compound & case & functional & remark & bond dissociation energy at 0 K [eV] \\
\hline
PbF2 → PbF + F (gas phase) & - & B2GP-PLYP-D3(BJ)//ωB97X-D3(BJ) & not checked against measurements & 4.42 \\
GeHBr3 → GeBr3 + H (gas phase) & - & ωB97M-V//ωB97X-D3(BJ) & not checked against measurements & 3.13 \\
the gas-phase dissociation MoOCl(NMe2) → MoO(NMe2) + Cl & - & B2GP-PLYP-D3(BJ)//ωB97X-D3(BJ) & not checked against measurements; a ground state's spin is unsure & 4.50 \\
AlF2Cl → AlFCl + F (gas phase) & - & ωB97M-V//ωB97X-D3(BJ) & not checked against measurements & 6.63 \\
W(N2) + CO dissociation channel of the isolated W(CO)(N2) molecule & - & B2GP-PLYP-D3(BJ)//ωB97X-D3(BJ) & not checked against measurements; includes a large, rough spin-orbit shift; a ground state's spin is unsure & 1.38 \\
InOCl → InCl + O (gas phase) & - & CCSD(T)//ωB97X-D3(BJ) & not checked against measurements & 2.23 \\
gas-phase dissociation FeCp(SiH3)(CO) → FeCp(SiH3) + CO & - & B2GP-PLYP-D3(BJ)//ωB97X-D3(BJ) & not checked against measurements; spin-contaminated & 1.43 \\
gas-phase dissociation SiEt(OMe)2 → SiEt(OMe) + OCH3 & - & PBE0-D3(BJ)//ωB97X-D3(BJ) & not checked against measurements & 3.31 \\
SiH2F2 → SiH2F + F (gas phase) & - & ωB97M-V//ωB97X-D3(BJ) & not checked against measurements & 6.82 \\
Si(O)H(OH) → SiH(OH) + O (gas phase) & - & B2GP-PLYP-D3(BJ)//ωB97X-D3(BJ) & not checked against measurements & 6.32 \\
gas-phase dissociation MoCl3(OMe) → MoCl3 + OCH3 & - & ωB97M-V//ωB97X-D3(BJ) & not checked against measurements & 3.18 \\
gas-phase dissociation InMe3(NH3) → InMe3 + NH3 & - & CCSD(T)//ωB97X-D3(BJ) & not checked against measurements & 0.64 \\
ScH2(NH2) → ScH(NH2) + H (gas phase) & - & CCSD(T)//ωB97X-D3(BJ) & not checked against measurements & 3.20 \\
gas-phase dissociation Hacac → CH3C(CH)OH + CH3CO & parent molecule: acetylacetone (enol) & ωB97M-V//ωB97X-D3(BJ) & not checked against measurements & 4.74 \\
bond breaking in a free HfH molecule to give neutral Hf and H atoms & - & CCSD(T)//ωB97X-D3(BJ) & not checked against measurements; an atom's spin-orbit lowering may be too small & 2.80 \\
gas-phase dissociation HfF(NMe2) → Hf(NMe2) + F & - & PBE0-D3(BJ)//ωB97X-D3(BJ) & not checked against measurements & 6.69 \\
gas-phase dissociation SnHMe2 → SnHMe + CH3 & - & B2GP-PLYP-D3(BJ)//ωB97X-D3(BJ) & not checked against measurements & 1.65 \\
gas-phase dissociation MeC≡CMe → CH3CC + CH3 & parent molecule: 2-butyne & r²SCAN-D4//ωB97X-D3(BJ) & not checked against measurements & 5.14 \\
the gas-phase dissociation MoO(Me-amd) → Mo(Me-amd) + O & Me-amd: N,N'-dimethylacetamidinato & r²SCAN-D4//ωB97X-D3(BJ) & not checked against measurements & 7.24 \\
gas-phase dissociation BH(OMe) → B(OMe) + H & - & ωB97M-V//ωB97X-D3(BJ) & not checked against measurements & 2.23 \\
the gas-phase dissociation WCp(CO)2(NO) → W(CO)2(NO) + Cp & - & r²SCAN-D4//ωB97X-D3(BJ) & not checked against measurements & 5.47 \\
gas-phase dissociation SiHMe(OEt) → SiHMe + OEt & - & CCSD(T)//ωB97X-D3(BJ) & not checked against measurements; a structure keeps a stray imaginary mode & 3.77 \\
Ga(SiCl3)Cl2 → Ga(SiCl3)Cl + Cl (gas phase) & - & B2GP-PLYP-D3(BJ)//ωB97X-D3(BJ) & not checked against measurements & 4.17 \\
the gas-phase dissociation InHCl → InH + Cl & - & r²SCAN-D4//ωB97X-D3(BJ) & not checked against measurements & 2.93 \\